Simulation summary

Calculations on a pair made of boron on the carbon site and vanadium on the silicon site in 4H-SiC (4H polytype, charge -1, spin 1/2, on the quasi-cubic site of C and the quasi-cubic site of Si, about Cs symmetry, nucleus: V with 3 C at 1.97 to 1.98 Å and 1 B at 2.00 Å, part of the defect and with the most spin) with r²SCAN on HSE06 geometries (remark: a mean over unlike nuclei or directions; sensitive to the k-mesh) yield a spin density integrated over the atom's Voronoi cell of 0.952 electrons.